Simulation summary

compound	space group	system	functional	result
SrGaB2O6	R-3	+1% biaxial strain in the (0001) plane	HSE06	V/N 11.5 Å³ per atom
Al2InNP2	Imm2	at 8 GPa	r²SCAN	computed min. direct gap 1.591 eV